DFT results

With HSE, we obtain for ordered Mg$_{0.5}$Cd$_{0.5}$GeP$_2$ (I$\bar{4}$) (remark: doubtful: it includes the strain energy of another functional's geometry) an energy of mixing from MgGeP2 and CdGeP2 in the I-42d structure of -2.584 meV/atom.